formula, space group, theory, reflectivity for light of wavelength 450 nm [%], reflectivity for light of wavelength 550 nm [%], reflectivity for light of wavelength 633 nm [%], reflectivity for light of wavelength 650 nm [%]
BiTiS2, R-3m, DFT (r2SCAN), 42, 42, 43, 44
tetragonal Pd8Zn2P, P4/mmm, DFT (r2SCAN), 57, 61, 63, 63
hexagonal CaRh3SnSi, P-6m2, DFT (r2SCAN), 49, 63, 65, 64
tetragonal Ca2SnSbN, P4/mmm, DFT (r2SCAN), 46, 52, 51, 51
tetragonal Pt5AlSb, P4/mmm, DFT (r2SCAN), 67, 67, 65, 65
orthorhombic La3Pt2Cu2Si4, Immm, DFT (r2SCAN), 40, 42, 43, 43
rhombohedral La2CF, R3m, DFT (r2SCAN), 38, 28, 30, 30
LaMn2Al9, P6/mmm, DFT (r2SCAN), 55, 54, 61, 60
orthorhombic ScAl2, Cmmm, DFT (r2SCAN), 55, 56, 61, 61
orthorhombic PtSn2, Pnnm, DFT (r2SCAN), 54, 44, 46, 47
orthorhombic NbFe2B4, Immm, DFT (r2SCAN), 48, 52, 53, 53
LaNiPtSn2, P4/nmm, DFT (r2SCAN), 38, 48, 54, 54
triclinic Tc2As3, P-1, DFT (r2SCAN), 47, 46, 47, 47
TaNb, Cmmm, DFT (r2SCAN), 49, 44, 49, 52
monoclinic Ca2Ag3Al2, C2/m, DFT (r2SCAN), 57, 57, 65, 66
orthorhombic InSe, Pmmn, r2SCAN+rVV10, 38, 37, 34, 33
Ba2Sn6Bi, P-3m1, DFT (r2SCAN), 59, 61, 65, 66
hexagonal Ba4Ir2CuZn, P-6m2, r2SCAN+rVV10, 47, 41, 39, 38
Sr2Cu7Al12, P-3, DFT (r2SCAN), 64, 66, 65, 65
orthorhombic TaVIrPt, Pmmm, DFT (r2SCAN), 55, 56, 54, 55
tetragonal La2Au3Ga4Al, P-4m2, DFT (r2SCAN), 52, 54, 55, 55
orthorhombic Mg2Ir2Ga, Immm, DFT (r2SCAN), 49, 55, 59, 59
monoclinic AgAuTeSe3, P21/m, r2SCAN+rVV10, 47, 44, 45, 45
tetragonal Sr2CaAl, P4/mmm, DFT (r2SCAN), 40, 60, 69, 71